r2SCAN predicts that neutral Ca$_{Zn}$ in Ca$_6$ZnAl (C2/m) (32-site supercell, all Δμ = 0 relative to the elemental phases) has a formation energy of 0.65 eV. BLYP gives neutral V$_{Si}$ (site 1 of 8) in GeSi$_2$ (Pm) (supercell of 24 atoms, under silicon-rich conditions) (remark: doubtful: it includes the strain energy of another functional's geometry) a formation energy of 2.65 eV. MACE-MPA-0 (machine-learned potential) predicts that neutral V$_{Co}$ (next to 8 Co and 4 Ni) in MnCo$_5$Ni$_2$ (P4/mmm) (32-site supercell, all Δμ = 0 relative to the elemental phases) has a formation energy of 1.67 eV. PBEsol predicts that a neutral N vacancy in PdNi3N (C2/m) (30-atom cell, from the pure elements) has a formation energy of 0.30 eV. PET-OMAD-S (machine-learned potential) gives a neutral As vacancy (site 1 of 2) in Al4NAs3 (C2) (48-atom cell, from the pure elements) a formation energy of 1.57 eV. PET-OMat-S (machine-learned potential) predicts that neutral Cu$_{Zr}$ in Zr$_3$Co$_2$Cu$_3$ (P31m) (24-site supercell, all Δμ = 0 relative to the elemental phases) has a formation energy of 1.70 eV. LDA predicts that neutral V$_{As}$ (site 4 of 5) in In$_2$Ga$_4$As$_5$Sb (Pm) (48-site supercell, all Δμ = 0 relative to the elemental phases) (remark: doubtful: it includes the strain energy of another functional's geometry) has a formation energy of 2.73 eV. HSE06 predicts that neutral V$_{Rh}$ (13-fold site) in LaRh$_6$In$_5$ (Cmmm) (36-site supercell, all Δμ = 0 relative to the elemental phases) (remark: doubtful: it includes the strain energy of another functional's geometry) has a formation energy of 1.07 eV. r2SCAN predicts that neutral Zr$_{i}$ in Zr$_5$AlSn$_2$ (C2/c) (32-site supercell, all Δμ = 0 relative to the elemental phases) has a formation energy of 3.50 eV. r2SCAN gives a neutral P-on-In antisite in In4GaP5 (I-4) (30-atom cell, from the pure elements) a formation energy of 2.85 eV. OFR2 gives neutral V$_{Pd}$ (site 4 of 4) in Ta$_2$Pd$_9$Au (P4/mmm) (24-site supercell, all Δμ = 0 relative to the elemental phases) (remark: doubtful: it includes the strain energy of another functional's geometry) a formation energy of 2.10 eV. PBEsol predicts that neutral V$_{O}$ (site 1 of 3) in LaTeO$_4$F (C2/m) (28-site supercell, all Δμ = 0 relative to the elemental phases) has a formation energy of 0.45 eV. LDA gives neutral In$_{i}$ in In$_2$Ga$_2$PSb$_3$ (R$\bar{3}$m) (32-site supercell, all Δμ = 0 relative to the elemental phases) (remark: doubtful: it includes the strain energy of another functional's geometry) a formation energy of 0.23 eV. PET-OMAD-S (machine-learned potential) gives neutral Ga$_{B}$ (site 1 of 5) in Ga$_2$B$_5$P$_6$Sb (R3m) (42-site supercell, all Δμ = 0 relative to the elemental phases) a formation energy of -0.08 eV. PBEsol gives neutral Sr$_{Mg}$ in BaSrMg$_2$Si$_2$ (P4mm) (24-site supercell, all Δμ = 0 relative to the elemental phases) a formation energy of 1.02 eV. r²SCAN+D3(BJ) predicts that neutral Mo$_{Ti}$ in TiMoSe$_4$ (Cm) (36-site supercell, all Δμ = 0 relative to the elemental phases) has a formation energy of 0.95 eV. r2SCAN gives neutral Fr$_{i}$ in FrHO (Cmc2$_1$) (36-site supercell, all Δμ = 0 relative to the elemental phases) (remark: doubtful: it includes the strain energy of another functional's geometry) a formation energy of 5.97 eV. PBEsol predicts that neutral V$_{Sn}$ in Pb$_3$SnS$_4$ (R$\bar{3}$m) (32-site supercell, all Δμ = 0 relative to the elemental phases) has a formation energy of 1.66 eV. r²SCAN+D3(BJ) gives neutral V$_{W}$ (site 4 of 4) in W$_4$MoS$_{10}$ (R3m) (45-site supercell, all Δμ = 0 relative to the elemental phases) a formation energy of 6.13 eV. LDA predicts that neutral C$_{i}$ in CsCl-type YIn (supercell of 32 atoms, under yttrium-rich conditions) (remark: doubtful: it includes the strain energy of another functional's geometry) has a formation energy of 0.49 eV. HSE06 gives neutral V$_{Zn}$ (5-fold site) in Ca$_2$Zn$_3$Ga$_4$Al (P$\bar{4}$m2) (40-site supercell, all Δμ = 0 relative to the elemental phases) (remark: doubtful: it includes the strain energy of another functional's geometry) a formation energy of 0.98 eV. rev-vdW-DF2 gives neutral Pt$_{Si}$ (next to 3 Ir, 1 Pt and 5 Zr) in Zr$_2$IrPtSi$_2$ (Pmn2$_1$) (24-site supercell, all Δμ = 0 relative to the elemental phases) (remark: doubtful: it includes the strain energy of another functional's geometry) a formation energy of 1.59 eV. HSE06 predicts that neutral S$_{i}$ in Pb$_2$SnS$_2$Te (P3m1) (36-site supercell, all Δμ = 0 relative to the elemental phases) (remark: doubtful: the cell's symmetry or starting geometry may have kept it from a lower structure) has a formation energy of 0.55 eV. OFR2 predicts that neutral Mo$_{i}$ in Mo$_3$Se$_3$I (R$\bar{3}$) (28-site supercell, all Δμ = 0 relative to the elemental phases) (remark: doubtful: it includes the strain energy of another functional's geometry) has a formation energy of 1.62 eV. PBEsol predicts that neutral Lu$_{K}$ in KLuO$_2$ (R$\bar{3}$m) (28-site supercell, all Δμ = 0 relative to the elemental phases) (remark: doubtful) has a formation energy of 2.26 eV. PET-OMAD-S (machine-learned potential) predicts that neutral V$_{Cu}$ in Ca$_3$Pt$_3$Cu (Cmcm) (42-site supercell, all Δμ = 0 relative to the elemental phases) has a formation energy of 0.98 eV. r²SCAN+D3(BJ)-ATM gives neutral V$_{In}$ (next to 1 N) in In$_5$NAs$_4$ (I$\bar{4}$) (30-site supercell, all Δμ = 0 relative to the elemental phases) a formation energy of 3.96 eV. SCAN predicts that neutral V$_{Zr}$ in LiZrPtGa (F$\bar{4}$3m) (32-site supercell, all Δμ = 0 relative to the elemental phases) (remark: doubtful: it includes the strain energy of another functional's geometry) has a formation energy of 2.29 eV. AM05 gives a neutral Ag-on-Rb antisite in Rb2ScAgF6 (Fm-3m) (30-atom cell, from the pure elements) (remark: doubtful: it includes the strain energy of another functional's geometry) a formation energy of 4.82 eV. r²SCAN+rVV10 gives neutral V$_{O}$ (site 1 of 4) in MgSn$_2$ZnO$_4$ (Pm) (32-site supercell, all Δμ = 0 relative to the elemental phases) a formation energy of 4.53 eV. AM05 gives a neutral Si interstitial in Ge2Si3 (I-4m2) (30-atom cell, Ge-rich) (remark: doubtful: it includes the strain energy of another functional's geometry) a formation energy of 3.07 eV. HSE06 predicts that neutral V$_{Ir}$ in Y$_2$IrPdC (P4/mmm) (40-site supercell, all Δμ = 0 relative to the elemental phases) (remark: doubtful: it includes the strain energy of another functional's geometry) has a formation energy of 4.02 eV.